Simulation summary

Task: estimate the PBE+D3(BJ) result for a sheet of NbMoSe4 (Pmma) (1 layer).
Answer: DOS near E_F (about ±0.2 eV) 0.687 states/eV per atom